Computed values

Within DFT-LDA, In2GaSb2Bi [Cm] is found to have a calculated band gap of 0.00 eV.

Within PBE0@PBE, Mg3P2 [P-3m1] (+0.5% biaxial strain in the (0001) plane) is found to have a calculated band gap of 2.47 eV. Experimentally, unstrained Mg3P2 (Ia-3) has a band gap of 1.6 eV (approximate value).